Computed values

Within PBEsol, intermetallic Ir5Ni3 (space group No. 119) (under biaxial strain of -2.4% in the (001) plane) is found to have a D(E) averaged from about 0.2 eV below to about 0.2 eV above E_F of 1.462 states/eV per atom, an E_strain of 22.90 meV/atom and an average in-plane stress (tensile positive) of -12.60 GPa.
Sm2ZnSi (space group P4/mmm) was studied in HSE06 (remark: doubtful), where its D(E) averaged from about 0.2 eV below to about 0.2 eV above E_F equals 0.770 states/eV per atom.
intermetallic MoAu4 (space group No. 139) was studied in HSE06, where its D(E) averaged from about 0.2 eV below to about 0.2 eV above E_F equals 0.402 states/eV per atom.
barium magnesium nickel phosphide (BaMgNi5P2) (space group No. 123) (+1% [110] uniaxial strain, lateral dimensions fixed) was studied in PBEsol, where its D(E) averaged from about 0.2 eV below to about 0.2 eV above E_F equals 0.659 states/eV per atom, its E_strain equals 0.405 meV/atom and its axial stress under uniaxial loading (tensile positive) equals 0.952 GPa.
Within AM05, intermetallic SrAu3Ni2 (space group No. 191) is found to have a D(E) averaged from about 0.2 eV below to about 0.2 eV above E_F of 0.618 states/eV per atom, a spin polarisation in the vicinity of the Fermi level of -11.71 % and a maximum local spin moment of 0.090 μ_B.
Sc4GaC2Bi (space group No. 187) (at the lattice parameters of Sc4GaC2Sb) was studied in PBEsol, where its D(E) averaged from about 0.2 eV below to about 0.2 eV above E_F equals 0.372 states/eV per atom, its VRH shear modulus G equals 64.84 GPa, its modulus of elasticity (Hill average) equals 161.8 GPa, its elastic constant C11 equals 211.7 GPa, its elastic constant C12 equals 73.42 GPa and its elastic constant C13 equals 50.71 GPa.
Within r2SCAN+rVV10, scandium carbide (Sc2C) (space group No. 164) is found to have a D(E) averaged from about 0.2 eV below to about 0.2 eV above E_F of 0.759 states/eV per atom and an average v_F of 2.205 10⁵ m/s.
HfZrTaSe6 (space group P3m1) (+1% biaxial strain in the (0001) plane) was studied in HSE06+D3(BJ), where its D(E) averaged from about 0.2 eV below to about 0.2 eV above E_F equals 0.239 states/eV per atom.
Within r2SCAN, Mn2IrCo2PdGa2 (space group P-4m2) (at 4 GPa) is found to have a D(E) averaged from about 0.2 eV below to about 0.2 eV above E_F of 0.317 states/eV per atom, a spin polarisation in the vicinity of the Fermi level of 31.49 % and a maximum local spin moment of 3.518 μ_B.
hafnium niobium germanide (HfNbGe2) (space group No. 187) (at a pressure of 5 GPa) was studied in LDA, where its D(E) averaged from about 0.2 eV below to about 0.2 eV above E_F equals 0.512 states/eV per atom and its average v_F equals 5.213 10⁵ m/s.
Within r2SCAN, Rh (space group No. 166) (at a pressure of 1.5 GPa) is found to have a D(E) averaged from about 0.2 eV below to about 0.2 eV above E_F of 1.476 states/eV per atom and an average v_F of 4.130 10⁵ m/s.
tantalum molybdenum carbide (Ta4Mo2C3) (space group No. 156) was studied in HSE06, where its D(E) averaged from about 0.2 eV below to about 0.2 eV above E_F equals 0.267 states/eV per atom.
platinum gold oxide (PtAuO2) (space group No. 10) was studied in PBEsol, where its D(E) averaged from about 0.2 eV below to about 0.2 eV above E_F equals 0.409 states/eV per atom, its VRH shear modulus G equals 29.25 GPa, its modulus of elasticity (Hill average) equals 78.72 GPa, its ν_VRH equals 0.346, its longitudinal wave speed c_L in a polycrystal equals 3.137 km/s and its transverse wave speed c_T in a polycrystalline solid equals 1.524 km/s.
Within revTPSS, scandium phosphide (ScP) (space group No. 194) is found to have a D(E) averaged from about 0.2 eV below to about 0.2 eV above E_F of 0.158 states/eV per atom and an average v_F of 4.939 10⁵ m/s.
intermetallic Re5In (space group No. 65) was studied in r2SCAN, where its D(E) averaged from about 0.2 eV below to about 0.2 eV above E_F equals 0.938 states/eV per atom, its VRH shear modulus G equals 82.20 GPa, its modulus of elasticity (Hill average) equals 225.5 GPa, its ν_VRH equals 0.372, its longitudinal wave speed c_L in a polycrystal equals 4.645 km/s and its transverse wave speed c_T in a polycrystalline solid equals 2.099 km/s.
Within HISS, intermetallic Fe5Al3 (space group No. 65) (remark: doubtful: the cells may be in different spin or electronic states, so their differences needn't come from the stated change) is found to have a D(E) averaged from about 0.2 eV below to about 0.2 eV above E_F of 0.225 states/eV per atom, a spin polarisation in the vicinity of the Fermi level of 0.97 % and a maximum local spin moment of 3.039 μ_B.